Simulation summary

π-SnSe (P213, cubic) / r2SCAN+rVV10 / magnetic moment per atom 0.00 Bohr magnetons per atom
In2Se3 (I41/amd, tetragonal) / r2SCAN+rVV10 / magnetic moment per atom 0.00 Bohr magnetons per atom
RbTaO3 (R3m, rhombohedral) / HSE06 / magnetic moment per atom 0.00 Bohr magnetons per atom
Mn3MoN4 (P-43m, cubic) / r2SCAN / magnetic moment per atom 0.00 Bohr magnetons per atom